Computed values

LaIr2Ge2(100) (No. 129), 4.3 Å slab; r2SCAN meta-GGA; work function 4.03 eV
AgSbH6 (No. 225); rSCAN; calculated band gap 0.00 eV
MgSnFeF6(100) (No. 5), 10.5 Å slab; r2SCAN+rVV10; largest spin moment on one atom 3.518 μB
Na4CdHgSn2Se8 (No. 111); DFT (PBEsol); volume 24.7 Å³/atom
Cs2PdTe2 (No. 71); HSE06 hybrid DFT; formation energy -0.99 eV/atom
Ti2CoNiPt4Al4 (No. 8); DFT (PBEsol); bulk modulus 191 GPa
Sr2CuNi3P4 (P-4m2), neutral P vacancy (site 1 of 3), 30-atom cell; DFT (PBEsol); density of states within about 0.4 eV of the Fermi level 0.494 states/eV per atom
Co6SiGe3 (Cm); MACE-MPA-0 (machine-learned potential); formation energy -0.13 eV/atom
Sn2GeSi5 (Cmm2), neutral Si-on-Ge antisite, 32-atom cell, from the pure elements; PET-OMat-S (machine-learned potential); formation energy 0.08 eV
Ba2NbO4(001) (No. 139), 13.2 Å slab; DFT (PBEsol); density of states within about 0.2 eV of the Fermi level 0.442 states/eV per atom
ScTe (P63/mmc), (11-20) surface, 8.1 Å film; HSE06 hybrid DFT; calculated band gap 0.00 eV
LaRh4Ge2 (No. 136), neutral La vacancy (V_La), supercell of 28 atoms; r2SCAN+SOC; density of states within about 0.4 eV of the Fermi level 0.641 states/eV per atom